DFT results

Calculations on ordered GaP0.625Sb0.375 [Pm] with mTASK yield a calculated widest gap near the Fermi level of 0.639 eV and a calculated gap between filled and empty levels of 0.639 eV.
Calculations on Ge-site Ga (Ga_{Ge}) in Y2Rh3Ge [R-3m] (1 out of 4) with MACE-MPA-0 (machine-learned potential) yield a substitution energy of 0.2 eV.
With DFT-r2SCAN, we obtain for Ti-site Nb (Nb_{Ti}) in Tl3TiOF5 [P1] (1 out of 4) a substitution energy of 2.2 eV.
With DFT-HSE06, we obtain for a neutral interstitial H atom (H_{i}) in LaGaSe2 [Pmn2_1] (relative to the pure elements, supercell of 32 atoms) (remark: doubtful: it includes the strain energy of another functional's geometry) a formation energy of 1.2 eV.
Calculations on the SrScAs (100) surface [I4/mmm] (d_slab = 4.4 Å) with r2SCAN+SOC yield a density of states within about 0.2 eV of the Fermi level of 1.741 states/eV per atom.
With PBEsol+DMFT, we obtain for Mg substituting for Mn in VMnFeGa [F-43m] (1 in 8) a largest lasting moment of a d shell in the paramagnet of 1.233 μB and a largest instantaneous moment of a d shell of 2.231 μB.
With DFT-HSE06, we obtain for a neutral missing Se atom (v_{Se}) (site 1 of 3) in Ba2HfSe4 [P2_1/m] (28-atom supercell) a calculated widest gap near the Fermi level of 2.167 eV and a calculated gap between filled and empty levels of 0.833 eV.
Calculations on a sheet of CdI2-type CaI2 (1L) with HSE06+D3 yield an electron affinity of 2.4 eV.
With HISS, we obtain for Au3Ag8 [C2/m] a calculated band gap of 0.0 eV.
Calculations on the (100) surface of IrIn [C2/m] (12.0 Å film) with HSE03 yield a calculated band gap of 0.0 eV.
With rVV10, we obtain for a sheet of ZrSnSe4 [Pmn2_1] (2 layers thick) a density of states within about 0.2 eV of the Fermi level of 0.321 states/eV per atom.
With DFT (LDA), we obtain for a (110) film of MgAg2Cu (approximately 11 Å thick, with Li on the outermost Ag sites) (remark: doubtful) a density of states within about 0.2 eV of the Fermi level of 0.432 states/eV per atom.
With DFT (LDA), we obtain for Bi substituting for Si (site 6 of 7) in Si7C3Ge4 [P1] (1 in 14) a density of states within about 0.4 eV of the Fermi level of 0.121 states/eV per atom.
With SevenNet-l3i5 (machine-learned potential), we obtain for Fe8Pt4NiPd [Amm2] a formation energy of -0.1 eV per atom.
Calculations on SrRh2O6 [P-31m] with DFT-PBEsol (remark: doubtful; without LO-TO splitting) yield a highest zone-center phonon frequency of 617 cm⁻¹.
With DFT-HSE06, we obtain for the Cu4MnTe4 (001) surface [I-42m] (d_slab = 17.7 Å) a calculated band gap of 0.0 eV.